Simulation summary

| Formula | System | Theory | Remark | Magnetic moment summed over the atomic spheres of the H2O at 16.3 fs [Bohr magnetons] | Magnetic moment summed over the atomic spheres of the H2O at 32.8 fs [Bohr magnetons] | Magnetic moment summed over the atomic spheres of the H2O at 49.3 fs [Bohr magnetons] | Magnetic moment summed over the atomic spheres of the H2O at 68.8 fs [Bohr magnetons] | Magnetic moment summed over the atomic spheres of the H2O at 88.3 fs [Bohr magnetons] | Magnetic moment summed over the atomic spheres of the H2O at 109.3 fs [Bohr magnetons] |
|---|---|---|---|---|---|---|---|---|---|
| free-OH-terminated a-SiO2, reconstructed, then dosed with HCl at 2.8 nm⁻² | recoil ejection of H2O from the surface, centre-of-mass kick of 1.018 eV on H2O away from the surface along its normal, not covalently bonded, O lying 0.83 Å below the highest atom, 1.45 nm² cell, 0 K, single run | r2SCAN molecular dynamics | may be off, as the trajectory didn't conserve energy well; a learned potential made the glass | 0.00 | 0.00 | 0.00 | 0.00 | 0.00 | 0.00 |